Simulation summary

crystal; symmetry; method; total magnetic moment per atom [μ_B/atom]
lutetium tin telluride (Lu2SnTe4); P2/c; r2SCAN+rVV10; 0.00
CaCoSi3; Cmmm; r2SCAN; 0.00